model 2 of the a-SiO2/a-InGaZnO4 interface with a nearby O vacancy and added S, distance from interface 2 into the amorphous InGaZnO4: 0.5 Å; HISS (remark: one site in one model; shallow levels aren't counted); stable charge with the Fermi level at the VBM of amorphous InGaZnO4 1 e; stable charge with the Fermi level at the CBM of amorphous InGaZnO4 0.00 e
V_O + Se near the interface of a-Al2O3 on a-InGaZnO4, distance from interface 1 into the amorphous Al2O3: 0.6 Å; TASK (remark: one site in one model; shallow levels aren't counted; the passivant doesn't stay bonded at the defect; includes a wider rearrangement of the stack; its depth differs with its charge); stable charge with the Fermi level at the VBM of amorphous InGaZnO4 4 e; stable charge with the Fermi level at the CBM of amorphous InGaZnO4 0.00 e